DFT results

[RPBE//rev-vdW-DF2] the reaction (CH3)2NNH2* → N(CH3)2* + NH2* on Ir(111) precovered with 3.1 acac per nm², 1.61 nm² cell, acac: acetylacetonate (remark: the layer has a lower arrangement that the search missed; the layer rearranges into a higher form than its reference, and a lower one may exist; the search may have missed a lower arrangement of the layer; it binds differently on the clean surface; the clean surface's cell may differ in width): ETS(covered) − ETS(clean), both relative to the gas phase = 2.66 eV
[r2SCAN+rVV10//rev-vdW-DF2] the reaction SiHCl3* → SiHCl2* + Cl* on Si-terminated C54-TiSi2(111) precovered with 3.9 (Cp) per nm², 1.82 nm² cell (remark: the same calculation in rev-vdW-DF2 missed its lab check on clean surfaces' barriers; the layer has a lower arrangement that the search missed; the clean surface's cell may differ in width): ETS(covered) − ETS(clean), both relative to the gas phase = 1.20 eV
[optB88-vdW//rev-vdW-DF2] step CH3CH(CH3)OH* → CH3C(CH3)OH* + H* on p-cymene-precovered Ru(0001) (0.6 p-cymene/nm²), 1.59 nm² cell, cymene: p-cymene (remark: the same calculation in rev-vdW-DF2 missed its lab check on clean surfaces' barriers; the clean surface's cell may differ in width): ETS(covered) − ETS(clean), both relative to the gas phase = 0.04 eV
[optB88-vdW//rev-vdW-DF2] Al(CH3)2Cl* → Al(CH3)2* + Cl* on NiAl(110) (Al/Ni-terminated) with 1.2 nm⁻² of preadsorbed N,N'-diisopropylacetamidinate, 1.64 nm² cell, iPr-amd: N,N'-diisopropylacetamidinate (remark: the same calculation in rev-vdW-DF2 missed its lab check on clean surfaces' barriers; the clean surface's cell may differ in width): ETS(covered) − ETS(clean), both relative to the gas phase = 0.45 eV
[r2SCAN+rVV10//rev-vdW-DF2] reaction Rh(acac)(cod)* → Rh(cyclo[CH2CH2CHCHCH2CHCHCH])(acac)* + H* on Rh(111) precovered with 23.5 B per nm², 1.57 nm² cell, acac: acetylacetonate, cod: 1,5-cyclooctadiene (remark: the same calculation in rev-vdW-DF2 missed its lab check on clean surfaces' barriers; the layer has a lower arrangement that the search missed; the surface itself rearranges; the search may have missed a lower arrangement of the layer; the slab's lower magnetic state isn't used; it binds differently on the clean surface): ETS(covered) − ETS(clean), both relative to the gas phase = 1.82 eV
[r2SCAN+rVV10//rev-vdW-DF2] HCl(ads) → Cl(ads) + H(ads) on Al/Rh-terminated RhAl(110) with a preadsorbed Cl coverage of 6.9 nm⁻², simulation cell of 1.01 nm² in the surface plane (remark: the same calculation in rev-vdW-DF2 missed its lab check on clean surfaces' barriers; the clean surface's value is doubtful): ETS(covered) − ETS(clean), both relative to the gas phase = 0.15 eV
[RPBE//rev-vdW-DF2] reaction Ni(dmap)2* → Ni(CH3N(CH3)CH2C(CH3)O)(dmap)* + H* on Ni/Si-terminated NiSi(111) precovered with 7.8 Ni per nm², 1.54 nm² cell, dmap: 1-dimethylamino-2-propoxide (remark: the barrier may be too high, as the path starts above the reactants' lowest state; the clean surface was searched harder than the layer; it binds differently on the clean surface): ETS(covered) − ETS(clean), both relative to the gas phase = 1.11 eV
[r2SCAN+rVV10//rev-vdW-DF2] elementary step CH3CH2OH* → CH3CH2O* + H* on Cl-covered Mo(110) with 8.9 preadsorbed Cl atoms per nm², simulation cell of 1.12 nm² in the surface plane (remark: the same calculation in rev-vdW-DF2 missed its lab check on clean surfaces' barriers; it binds differently on the clean surface): ETS(covered) − ETS(clean), both relative to the gas phase = 1.16 eV
[optB88-vdW//rev-vdW-DF2] the reaction H2* → 2 H* on Al/Sc-terminated Al3Sc(111) precovered with 16.4 Al per nm², 1.16 nm² cell (remark: the same calculation in rev-vdW-DF2 missed its lab check on clean surfaces' barriers; it binds differently on the clean surface): ETS(covered) − ETS(clean), both relative to the gas phase = 0.59 eV
[RPBE//rev-vdW-DF2] reaction H2* → 2 H* on Si-terminated tetragonal WSi2(112) precovered with 4.8 CH per nm², simulation cell of 1.24 nm² in the surface plane (remark: the surface itself rearranges; it binds differently on the clean surface): ETS(covered) − ETS(clean), both relative to the gas phase = 0.04 eV